## cubic intermetallic Nb₆RhAu [Pm3̄], point defect Pd_{Au}, 1/4 substitution
DFT (PBEsol) results
substitutional energy: -0.1 eV

## cubic intermetallic HfFe₅ [F4̄3m], neutral point defect V_{Hf}, supercell size: 24 atoms, chemical potential limit: Fe-rich
DFT (PBEsol) results
formation energy E_f: 4.1 eV

## hexagonal scandium zirconium oxide (Sc₂ZrO) [P6₃/mmc]
DFT (PBEsol) results
C33: 208.8 GPa
C44: 42.28 GPa
polycrystalline Poisson's ratio ν (Hill average): 0.267
longitudinal sound speed in the polycrystalline material: 6.179 km/s
polycrystalline transverse sound velocity: 3.486 km/s
Debye temperature from elastic wave velocities: 450.8 K

## (001) tetragonal intermetallic ScZr₈ surface [I4/mmm], 8.8 Å thick film
DFT (PBEsol) results
E_vac − EF: 3.9 eV

## (112̄0) rhombohedral RhTeS₂ surface [R3̄m], 3.5 Å thick film
r2SCAN meta-GGA results
mean nearest-neighbour distance: 2.355 angstrom
film thickness measured between the outermost atomic centers: 1.750 angstrom
shortest interatomic distance: 2.249 angstrom

## (101̄0) hexagonal intermetallic ScAuSn surface [P6₃mc], 7.8 Å thick film
r2SCAN meta-GGA results
E_vac − EF: 4.5 eV

## tetragonal titanium selenide (Ti₅Se₄) [I4/m], point defect Sn_{Ti} (7-fold site), 1/15 substitution
HSE06 hybrid DFT results
mean density of states in a window of roughly ±0.4 eV centred on EF: 0.438 states/eV per atom

## orthorhombic barium copper oxide (Ba₃Cu₂O₅) [Immm], (010) facet, 4.0 Å thick film
r2SCAN meta-GGA results
electron affinity: 3.0 eV

## (100) tetragonal intermetallic TaAuAl surface [P4/nmm], 8.5 Å thick film
DFT-LDA results
E_vac − EF: 4.4 eV

## (112̄0) rhombohedral InSbSe₂ surface [R3̄m], 14.6 Å thick film
r²SCAN+rVV10+SOC results
remark: doubtful: it includes the strain energy of another functional's geometry
surface formation energy: 0.5 J/m^2

## trigonal Ba₂SrFe₂PbO₉ [P3̄m1]
LAK results
remark: doubtful: it includes the strain energy of another functional's geometry
ΔHf: -2.2 eV atom⁻¹

## orthorhombic intermetallic La₆PtZn₅ [Cmmm]
r²SCAN+rVV10 results
mean density of states in a window of roughly ±0.4 eV centred on EF: 0.785 states/eV per atom

## orthorhombic indium chromium oxide (InCrO₃) [Pnma]
r2SCAN meta-GGA results
remark: not the ground state
mean atomic volume: 11 Å^3/atom

## (100) tetragonal Cs₂PdI₂Cl₄ surface [I4/mmm], 16.1 Å thick film
PET-OMat-S (machine-learned potential) results
surface formation energy: 0.1 J/m^2

## D024 TiPd3 [P63/mmc]
HISS results
mean density of states in a window of roughly ±0.4 eV centred on EF: 0.227 states/eV per atom

## BiSbSeTe₂, two-dimensional crystal
DFT-LDA results
remark: doubtful
ionisation energy: 5.4 eV

## trigonal intermetallic NbMoCoAl₉ [P312]
r²SCAN+SOC results
mean density of states in a window of roughly ±0.4 eV centred on EF: 0.586 states/eV per atom

## rhombohedral CsRb₂Ag₃AsP [R3m]
rSCAN results
ΔHf: -0.4 eV atom⁻¹

## monoclinic Ga₈Te₅Se₂S [Pm]
PET-OMAD-S+D3(BJ) (machine-learned potential) results
compression modulus: 35 GPa

## (001) orthorhombic intermetallic MgLa₃Al surface [Cmcm], 5.4 Å thick film
HSE12 results
mean density of states in a window of roughly ±0.2 eV centred on EF: 0.672 states/eV per atom

## cubic intermetallic TiCoCuAl [F4̄3m], point defect Ni_{Cu}, 1/8 substitution
r2SCAN meta-GGA results
cell parameter a: 5.870 angstrom
average of the 8 shortest interatomic distances from the doping site: 2.535 angstrom
ΔV/V (per-atom volumes): -0.440 %

## tetragonal calcium iron iridium phosphide (CaFeIrP₂) [I4̄m2], neutral point defect V_{Ir}, 25-site supercell, all Δμ = 0 relative to the elemental phases
LAK results
remark: doubtful: it includes the strain energy of another functional's geometry
formation energy E_f: 1.4 eV

## hexagonal intermetallic Na₂LiAu₃ [P6₃/mmc]
r2SCAN meta-GGA results
cell parameter a: 5.554 angstrom
cell length c: 8.638 angstrom
experiment: a = 5.53, c = 8.674 Å (ordered MgZn2 type)

## YInI6 [C2], sheet, 3 layers
DFT-LDA results
ionisation energy: 6.5 eV